First-principles data

crystal & symmetry & method & remark & result \\
\hline
KBa3Sr2Mn6O18 & P6_3/mcm, #193 & r²SCAN & - & largest atomic moment 2.35 μB; magnetisation 0.00 T; size of the spin polarisation at Fermi level 0.00 %; lead of parallel spins over the best other order -63 meV per magnetic atom \\
SnCl4 & P2_1/c, #14 & r²SCAN+rVV10 & - & formation energy -1.18 eV/atom \\
InTi8Sn7F48 & P4/mmm, #123 & HSE06 & - & computed band gap with spin-orbit coupling 2.20 eV \\
TlMg3Zn8Te12(1 -1 0) & P1, #1 & r²SCAN & - & surface energy 0.28 J/m2 \\
CaCuMg14O16 & Pmmm, #47 & r²SCAN+U+rVV10 & - & density 3.80 g/cm³; energy above competing phases 44 meV/atom \\
CoZnGe & P4/nmm, #129 & r²SCAN & - & shear modulus 60 GPa; Young's modulus 156 GPa \\
Hf5TaN6 & C2/m & r²SCAN & 100% if the elements aren't told apart & share of the equilibrium shape on its main form of face 67 % \\
Ag2BiO4 & C2/c, #15 & r²SCAN & - & magnetic moment 0.00 μB/atom \\
Ni3Ir2Zn4GeSb & Cmmm, #65 & r²SCAN & - & magnetic moment 0.00 μB/atom \\
Ba3VSe5 & P-3c1, #165 & r²SCAN+rVV10 & - & density 5.74 g/cm³; energy above competing phases 7 meV/atom; cohesive energy 4.68 eV/atom \\
Ti2ZnN(0001) & P6_3/mmc, #194 & r²SCAN & - & surface energy 1.97 J/m2 \\
Hg2CdSe3 & Cc & r²SCAN+rVV10 & - & shear modulus 13 GPa; Young's modulus 36 GPa \\
MgPt(1 0 1) & P4/mmm, #123 & r²SCAN & - & surface energy 1.42 J/m2 \\
Hf2O3Te & Pcca, #54 & HSE06 & - & computed least direct gap 1.95 eV \\
FeCoH & P2/m, #10 & r²SCAN & - & shear modulus 33 GPa; Young's modulus 85 GPa \\
Hf2Ti2RuIr3 & Amm2 & OFR2 & - & density 14.61 g/cm³; states at Fermi level 0.44 per eV per atom \\